Calculated properties

We ran DFT-PBEsol on a neutral Pu antisite on the Na site (site 2 of 3) in Na<sub>5</sub>PuO<sub>6</sub> (C2/m) (36-atom cell) and found that its average outward displacement of the defect's nearest neighbors is -0.275 angstrom and its greatest distance moved by any host atom is 0.354 angstrom.
When Ga_Al^0 in Mg3GaAlN4 (Cc) (36-atom cell, chemical potentials of the pure elements) is calculated with DFT-HSE06 (remark: doubtful: it includes the strain energy of another functional's geometry), the E_form is 2.01 eV.
When Bi_Cu^0 (4-fold site) in Cu7BiO12 (Im-3) (40-atom cell, chemical potentials of the pure elements) is calculated with DFT-r2SCAN, the E_form is -0.52 eV.
We ran DFT-PBEsol on Mg_Pt in L12 PtNi3 (Pm-3m) (sublattice concentration 1/8) and found that its unit cell dimension a is 3.600 angstrom, its average distance from the impurity site to the 12 nearest atoms is 2.555 angstrom and its relative change in mean atomic volume is -0.053 %.
When a neutral Ti-on-Hf antisite in HfTiN2 (R-3m) (28-atom cell) is calculated with DFT-r2SCAN, the density of states within about 0.4 eV of the Fermi energy is 0.409 states/eV per atom.
We ran DFT-PBEsol on TiCoAl (Cmcm) and found that its density of states within about 0.2 eV of the Fermi energy is 0.699 states/eV per atom, its G_Hill is 82.17 GPa, its isotropic Young's modulus in the Voigt–Reuss–Hill (VRH) scheme is 209.7 GPa, its ν (Hill average) is 0.276, its longitudinal sound velocity v_l (polycrystalline) is 6.909 km s⁻¹ and its polycrystalline transverse sound velocity is 3.842 km s⁻¹.
When BaYCuNiO5 (P4mm) is calculated with PBEsol+DMFT, the largest lasting magnetic moment of any d shell in the paramagnetic regime is 1.010 μ_B and the largest instantaneous d-shell magnetic moment is 1.524 μ_B.
When wolframite-type indium niobate is calculated with PBEsol+DMFT, the largest lasting magnetic moment of any d shell in the paramagnetic regime is 0.033 μ_B and the largest instantaneous d-shell magnetic moment is 1.355 μ_B.